Calculated properties

Q: What does r²SCAN+D4 give for Si2H5Cl3 (space group No. 4)?
A: The formation energy is -0.57 eV per atom.

Q: What does r²SCAN+D4 give for C4N4Se (space group No. 11)?
A: The formation energy is 0.54 eV per atom.

Q: What does DFT-r2SCAN give for Ce2O2(CN2) (space group No. 164)?
A: The formation energy is -2.28 eV per atom.

Task: estimate the DFT-PBE result for Ba2Pt2Ge (space group No. 43).
Answer: formation energy -0.78 eV per atom

In the lab, MgCN2 (R-3m) shows a formation enthalpy of -61 kcal/mol (298 K).
Q: What does DFT-r2SCAN give for magnesium carbodiimide (MgCN2) (space group No. 166)?
A: The formation energy is -0.75 eV per atom.

Task: estimate the DFT-r2SCAN result for Os2Si (space group No. 225).
Answer: formation energy 0.22 eV per atom

Q: What does DFT-r2SCAN give for NbFe2P2 (space group No. 139)?
A: The formation energy is -0.45 eV per atom.

In experiments on FeS (phase not stated), the formation enthalpy is -95.1 kJ/mol (298 K).
Task: estimate the DFT-r2SCAN result for iron monosulfide (FeS) (space group No. 62).
Answer: formation energy -0.51 eV per atom

Q: What does DFT-r2SCAN give for Nb4NiSi (space group No. 125) (spin polarization neglected)?
A: The formation energy is -0.45 eV per atom.

Q: What does DFT-r2SCAN give for ScZrAs2 (space group No. 166)?
A: The formation energy is -1.45 eV per atom.

Task: estimate the r²SCAN+U result for LiAgCrF6 (space group No. 15).
Answer: formation energy -2.50 eV per atom

Task: estimate the DFT-PBE result for RbBa2CrTe4Br (space group No. 140).
Answer: formation energy -1.14 eV per atom

Task: estimate the DFT-r2SCAN result for NaCoN (space group No. 129).
Answer: formation energy 0.06 eV per atom

Task: estimate the DFT-r2SCAN result for EuRhPd (space group No. 91).
Answer: formation energy -0.62 eV per atom

In experiments on K2Si2O5 (phase not stated), the formation enthalpy is -2508.7 kJ/mol (298 K).
Q: What does DFT-r2SCAN give for K2Si2O5 (space group R3)?
A: The formation energy is -2.71 eV per atom.

Task: estimate the r²SCAN+rVV10 result for Hg2SiSe4 (space group No. 82).
Answer: formation energy -0.37 eV per atom

Q: What does DFT-r2SCAN give for TiVN (space group No. 62)?
A: The formation energy is -1.29 eV per atom.

Task: estimate the HSEsol result for Al2TeS2 (space group No. 36).
Answer: formation energy -0.95 eV per atom

Task: estimate the DFT-PBE result for BaTi6S8 (space group No. 148).
Answer: formation energy -1.45 eV per atom

Task: estimate the DFT-r2SCAN result for HfNb2Si (space group No. 82).
Answer: formation energy -0.48 eV per atom

As measured, Fe3O4 (magnetite, Fd-3m) has a formation enthalpy of -1118.4 kJ/mol (298.15 K).
Q: What does r²SCAN+U give for triiron tetraoxide (Fe3O4) (space group No. 12)?
A: The formation energy is -1.57 eV per atom.

Task: estimate the DFT-r2SCAN result for SrMnGe2 (space group No. 119).
Answer: formation energy -0.50 eV per atom

Q: What does r²SCAN+rVV10 give for Cs4FeS5 (space group No. 2)?
A: The formation energy is -1.11 eV per atom.

Task: estimate the DFT-r2SCAN result for CeNbO4 (space group C2/c).
Answer: formation energy -3.39 eV per atom

Q: What does DFT-r2SCAN give for CsP2 (space group R-3m)?
A: The formation energy is -0.50 eV per atom.

Q: What does r²SCAN+rVV10 give for InVBr3 (space group No. 63)?
A: The formation energy is -1.04 eV per atom.

Experiment gives LiAlSi2O6 (α-spodumene, C2/c) a formation enthalpy of -3.163 eV/atom.
Task: estimate the DFT-r2SCAN result for spodumene (LiAlSi2O6) (spin polarization neglected).
Answer: formation energy -3.03 eV per atom

Q: What does DFT-r2SCAN give for La4AsP2 (space group No. 122)?
A: The formation energy is -1.53 eV per atom.

Q: What does DFT-r2SCAN give for U3Ir3Zn3H2 (space group No. 189)?
A: The formation energy is -0.42 eV per atom.

Task: estimate the r²SCAN+rVV10 result for Ag2MnSe2 (space group No. 164).
Answer: formation energy -0.37 eV per atom

Experiment gives CdSe (α, P63mc) a formation enthalpy of -142.6 kJ/mol (298.15 K, Knudsen/torsion effusion).
Q: What does r²SCAN+rVV10 give for cadmium(II) selenide (CdSe) (space group No. 194)?
A: The formation energy is -0.63 eV per atom.

Q: What does r²SCAN+U give for ZnMnCrO4 (space group No. 15)?
A: The formation energy is -2.10 eV per atom.